Simulation summary

Calculations on an O atom (bonded to 1 In, 1 Ga and 1 Zn; to 1 In, 1 Ga and 2 Zn without the defect; 2.52 Å from the defect) at interstitial H (charge -1; as H on metal; nearest metals Zn at 1.7 Å, In at 1.9 Å, Zn at 3.0 Å, Ga at 3.3 Å and Ga at 3.5 Å) in low-density amorphous InGaZnO4 (5.53 g/cm³) with LAK on r2SCAN geometries (remark: such values missed their lab check; a learned potential made the glass; usually not the lowest form at this charge; the sign means little, as η is near 1) yield a ¹⁷O C_Q of -3.97 MHz.

Calculations on the gas-phase dissociation GeH2(py) → GeH2 + pyridine (py: pyridine) with r2SCAN-D4//ωB97X-D3(BJ) (remark: not checked against measurements) yield a D_0 of 1.18 eV.

With B2GP-PLYP-D3(BJ)//ωB97X-D3(BJ), we obtain for the gas-phase dissociative electron attachment e⁻ + SnCl3(NHtBu) → SnCl2(NHtBu) + Cl⁻ (remark: not checked against measurements) a thermochemical onset at 0 K of 0.00 eV.

With RPBE on r2SCAN geometries, we obtain for W on Al's site at the antiphase boundary on (112) in cubic nickel monoaluminide in Pm-3m (R = 1/2[11-1]) (remark: not checked against measurements) an E_seg at the site nearest the fault plane, negative for binding of -0.495 eV.

Calculations on a Cl atom (bonded to Al of the surface; one of 3 alike) of reacted PCl3 (split into P (on O) and 3 × Cl (on Al)) on clean α-Al2O3(0001) slab (surface concentration Γ = 0.73 nm⁻²) with r2SCAN+rVV10 (remark: other products may be lower) yield an adsorbate–substrate bond distance d(Cl–Al) of 2.10 angstrom and a height above the topmost non-hydrogen atom of the adsorbate-free surface of 2.7 angstrom.

Calculations on the reaction [C4H10O3P]* + Ru(tmm)(CO)3 → [C4H10O3P]Ru(tmm)(CO)2* + CO (Ru(tmm)(CO)3 = tricarbonyl(trimethylenemethane)ruthenium) at a full inhibitor layer of butylphosphonic acid (bound by BuPO3H2 + H* → PC4H10O3* + H2; 5.1 per nm²) on dimerized Si(100)-(2×1) surface saturated with one H atom per dimer atom (1.18 nm² slab cell, gas phase at 10 Pa) with transition-state theory on optB88-vdW//r2SCAN+rVV10 (remark: not checked against measurements; from a constrained structure, not a true saddle; with estimated vibrations) yield a log10 of the forward rate constant from the adsorbed state (s⁻¹) at 250 °C of -43.9.

Calculations on bis(bis(trimethylsilyl)amido)germanium adsorbed on bare Cu(111) (not dissociated, surface concentration 0.67E14 cm-2) with r2SCAN+rVV10 yield a minimum Ge-Cu distance between adsorbate Ge and surface Cu of 2.43 angstrom, a maximum change in Ge–N bond length upon adsorption of 0.024 angstrom, a maximum change in Si–C bond length upon adsorption of 0.016 angstrom and a maximum change in Si–N bond length upon adsorption of 0.012 angstrom.

With TASK on r2SCAN geometries, we obtain for Bi-doped 3C-SiC (F-43m) with 3.12% of the C sites substituted (1.5×10²¹ cm⁻³) (periodic charge-neutral doping, pristine r2SCAN lattice constants, SOC not included) (remark: not checked against measurements; the valence band edge is ill-defined) an energy shift upon doping of the lowest component of the split valence band maximum of -0.431 eV, a spectral weight carried by the lowest component of the split valence band maximum of 56 %, a change in energy with doping of the next-to-lowest level arising from valence band edge splitting of 0.651 eV and a SW of the 2nd-lowest VBM sublevel of 40 %.

Calculations on polar orthorhombic (Pca21) Hf0.5Zr0.5O2 with Gd on 6.25% of the cation sites and compensating vacancies on 1.56% of the O sites ((001) film at 0% biaxial strain, one quasi-random Hf15Zr15Gd2O63 cell, uniform polarization reversal with oxygen crossing the cation planes, through Pbcm) with r2SCAN meta-GGA (remark: not checked against measurements) yield a ferroelectric switching barrier of 156.9 meV per formula unit, an energy of the polarization-reversed state with respect to the starting state, for a fixed dopant arrangement of 4.1 meV per formula unit and a spontaneous polarization Ps (half the switched charge along c) of 67.6 μC/cm².

With scalar-relativistic LDA, we obtain for a free pair of neutral fluorine and bismuth atoms (collision: head-on, energy: CM frame, electronic state: lowest found) (remark: not checked against measurements; lacks spin-orbit coupling, which matters here) a r_min at 1 eV of 1.521 angstrom, a r_min at 3 eV of 1.475 angstrom, a r_min at 10 eV of 1.367 angstrom, a r_min at 30 eV of 1.206 angstrom and a r_min at 100 eV of 0.979 angstrom.

Calculations on the band of the Hf-O stretch of OH bonded to Hf (mixed with the Hf-O stretch of O bonded to two Hf; skeletal bend at Hf bonded to five O; one mode per cell) at the reacting site after the step Hf-O-H* + HfCl4 → Hf-O-HfCl3* + HCl (earlier: HfCl4 binds at O-H and loses Cl as HCl, then H2O replaces the grafted group's Cl with OH, releasing HCl (three times)) on hydroxylated (101) face of α-cristobalite SiO2 with 4.9 OH nm⁻² present as single silanols (slab model with a cell area of 1.6 nm²) with r2SCAN+rVV10 (remark: the product may have lower forms) yield a mean bond distance of the stretching bonds of 1.959 angstrom, an interatomic force constant along the bond axis, from the Cartesian Hessian of 20.3 eV/Å² and a fraction of the band's vibrational character from the assigned motion of 49 %.

With HSE06 hybrid DFT, we obtain for an N dangling bond (backed by two Si) with Se in place of the N near the interface of nitrided SiO2 on Si(001) (within non-crystalline SiO2, 2.0 Å from interface no. 2) (remark: one site in one model; not checked against measurements) a passivation reaction energy (negative if exothermic) exchanging atoms with trigonal Se and N2 molecules (Fermi level at mid-gap of Si) of 0.00 eV.

Calculations on intact adsorbed N2O on bare monoclinic HfO2(-111) (coverage 0.76 per nm²) with r2SCAN on r2SCAN+rVV10 geometries yield a vacuum level with the adsorbate relative to that of the adsorbate-free surface of -0.24 eV.

With r2SCAN meta-GGA, we obtain for the H-C pair (H_i–C_O) in monoclinic zirconium dioxide in P2_1/c (charge +3, at a 3-fold site of O, C1 symmetry, local vibrational mode: the 4th highest of 5, mainly a stretch of O-C) (remark: its lab check passed, but had no case like this) an ω_harm of 950 cm^-1, a vibrational frequency in the harmonic approximation with the defect's C labelled as ¹³C rather than ¹²C of 928 cm^-1 and a ¹⁸O-labelled mode wavenumber in the harmonic approximation (label replacing one ¹⁶O at 1.44 Å from the C of the defect) of 932 cm^-1.

Calculations on C-site Fe (Fe_C) in 3C-silicon carbide (1 × 10²⁰ defects per cm³ in the +2 charge state, 2 unpaired spins each, iron displaced to an interstitial-like position next to its vacated site, excluding scattering by free carriers) with r2SCAN + T-matrix and Boltzmann transport (remark: this method missed its lab check on dopants that give free carriers; leaves out scattering by the defect's spin or reorientation) yield an average phonon-defect scattering rate at 2 THz due to the mass difference only of 0.18 ns⁻¹, an average phonon-defect scattering rate at 3 THz due to the mass difference only of 1.1 ns⁻¹, an average phonon-defect scattering rate at 4 THz due to the mass difference only of 4.6 ns⁻¹, an average phonon-defect scattering rate at 6 THz due to the mass difference only of 60 ns⁻¹, an average phonon-defect scattering rate at 8 THz due to the mass difference only of 120 ns⁻¹ and an average phonon-defect scattering rate at 12 THz due to the mass difference only of 46 ns⁻¹.

With PBE0-D3(BJ)//ωB97X-D3(BJ), we obtain for dissociative ionization of gaseous Rh(SiH3)(CO)3 by electron impact to give Rh(SiH3)(CO)2 + CO⁺ + 2 e⁻ (remark: not checked against measurements) a thermochemical onset at 0 K of 15.43 eV.

With HSE06+rVV10 on r2SCAN+rVV10 geometries, we obtain for single Mo atom on suspended 1H-MoS2 monolayer with three S-column vacancies surrounding a single ring (remark: not checked against measurements; leaving the opening costs more) a penetration barrier through the sheet from the landing site of 1.89 eV.

With LAK on r2SCAN geometries, we obtain for an In atom (bonded to 4 O; to 6 O without the defect; 3.24 Å from the defect) at interstitial H (charge -1; as a hydroxyl; nearest metals Ga at 2.5 Å, Ga at 2.6 Å, In at 2.7 Å, In at 2.7 Å and In at 2.8 Å) in amorphous In-Ga-Zn oxide (In:Ga:Zn = 2:1:1) (remark: such values missed their lab check, which had only other elements; a learned potential made the glass; metals trap two of the electrons, and in HSE06 such forms are almost never as stable as charge +1; includes a lasting rearrangement of the glass; the sign means little, as η is near 1) a ¹¹⁵In quadrupolar coupling constant C_Q of -97 MHz.

Calculations on the gas-phase dissociation Rh(iPr-amd) → Rh + iPr-amd (iPr-amd: N,N'-diisopropylacetamidinato) with PBE0-D3(BJ)//ωB97X-D3(BJ) (remark: not checked against measurements; a ground state's spin is unsure; an atom's spin-orbit lowering may be too small) yield a D_0 of 2.89 eV.

Calculations on the gas-phase ion-pair formation e⁻ + GaCl2(Me-amd) → GaCl(Me-amd)⁺ + Cl⁻ + e⁻ (Me-amd: N,N'-dimethylacetamidinato) with ωB97M-V//ωB97X-D3(BJ) (remark: not checked against measurements) yield a thermochemical onset at 0 K of 6.96 eV.

Calculations on S on Mo's site at the 1/2⟨111⟩ screw dislocation in cubic molybdenum in Im-3m (Burgers vector b = 1/2⟨111⟩, ξ = ⟨111⟩, linear defect density of 1 per 8.1 Å) with r2SCAN on PBEsol geometries (remark: this method missed its lab check in other metals) yield a binding energy to the dislocation (positive = attractive) of 1.26 eV.

With ωB97M-V//ωB97X-D3(BJ), we obtain for gaseous Co(CO)2(NCMe) (name: (acetonitrile)dicarbonylcobalt) (remark: not checked against measurements) an adiabatic electron affinity (AEA) of 0.22 eV.

With r2SCAN+rVV10 on rescaled rev-vdW-DF2 geometries, we obtain for N diffusion into the Si-terminated NiSi2(111) surface (N areal density 2.0 nm⁻², from the energetically preferred site in the top 2.58 Å to that 2.58–5.16 Å below the surface) (remark: not checked against measurements; a whole plane shifted sideways, so it may depend on the slab's size) an overall activation barrier Ea (not ZPE-corrected) of 0.76 eV.

With DFT (PBEsol), we obtain for cubic aluminum in Fm-3m (stretched along [100] with all other stress components relaxed to a constant 8 GPa hydrostatic pressure, stress and strain in excess of their hydrostatic values) a true tensile stress σ at ε = 15% of 13.3 GPa.

With scalar-relativistic Hartree-Fock, we obtain for a free pair of neutral lanthanum and tantalum atoms (lowest unrestricted SCF solution located) (remark: unlike r2SCAN's) a twice the total spin projection (2S_z) at 0.4 Å of 2, a twice the total spin projection (2S_z) at 1.5 Å of 2, a twice the total spin projection (2S_z) at 1.6 Å of 2 and a twice the total spin projection (2S_z) at 1.8 Å of 2.

Calculations on the hydroxylated β-Ga2O3(010) surface with 5.8 terminal and 5.8 bridging OH groups per nm² with r2SCAN ΔSCF on r2SCAN+rVV10 geometries (remark: its lab check passed, but had no case like this; its calibration, in a metal, may not carry over) yield a Ga 2p3/2 core-level binding energy of an interior atom about 6 Å below the surface (relative to vacuum, calibrated against one experimental peak) of 1122.49 eV.

Calculations on H segregated to the (21-31) twin boundary of hcp Ru (one segregated atom for every 0.93 nm² of boundary) with DFT (PBEsol) (remark: only its sign in r2SCAN was checked against measurements) yield a change in ideal work of separation per segregant atom, Rice-Wang thermodynamic model, segregant remaining at its as-fractured site (negative if embrittling) of -0.47 eV.

Calculations on transition state 1 of the NbO(OH)2-ONbO(OH)2 + HF2⁻ reaction in water (Nb–O scission, cluster model of Nb2O5) (3 further explicit waters, etchant at 1 mol/L, a path on which the metal first binds the new group; at this point: Nb-F forms and H transfer) with ωB97M-V/SMD//B3LYP-D4 yield a Wiberg bond order (WBO) of the niobium–oxygen bond to the leaving group of 0.73, a partial charge on the central Nb from IAO population analysis of 1.82 e, a leaving-oxygen IAO charge of -0.83 e and a Wiberg bond index of the forming Nb–F bond of 0.05.

Calculations on C2H4 on the Si-terminated PtSi(011) surface (axes b < a < c) with detailed balance with unit sticking on rev-vdW-DF2 (remark: this method missed its lab check on binding energies) yield a log₁₀ of the desorption rate coefficient in s⁻¹ at 200 °C of -1.3, a log₁₀ of the desorption rate coefficient in s⁻¹ at 300 °C of 1.9 and a log₁₀ of the desorption rate coefficient in s⁻¹ at 400 °C of 4.1.

Calculations on the gas-phase reaction [Y(NH2)3]2 → 2 Y(NH2)3 with a collision-limit estimate on r2SCAN-D4//PBE0-D3(BJ) (remark: not checked against measurements) yield a maximum possible log10 k∞ at 200 °C, k∞ in s⁻¹ of -8.7, a maximum possible log10 k∞ at 300 °C, k∞ in s⁻¹ of -3.7 and a maximum possible log10 k∞ at 400 °C, k∞ in s⁻¹ of -0.1.

With r2SCAN molecular dynamics, we obtain for the recoil ejection of SiF from the surface of restructured amorphous Si3N4 with fluorine and NH (recoil: 16.52 eV to whole SiF, direction: outward normal, Si-N bonds to surface: 3, depth of group's Si below highest atom: 1.49 Å, cell: 1.16 nm², temperature: 0 K, one trajectory) (remark: a learned potential made the glass) an instantaneous restoring force experienced by the SiF moiety at time 81.41 fs of 1.07 eV/Å and an instantaneous restoring force experienced by the SiF moiety at time 103.91 fs of 0.42 eV/Å.

With PBE0-D3(BJ), we obtain for the gas-phase reaction Mo(NEt2)4 → Mo(NEt2)3 + NEt2 a Mo-N bond distance to the departing ligand in the reactant complex of 1.936 angstrom, a total Wiberg-Mayer bond order to the dissociating ligand of 1.00, a relaxed force constant of the breaking bond of 335 N/m, a net Bader charge on the leaving group in the reactant of -0.47 e and a De (frozen fragment geometries) of 382 kJ/mol.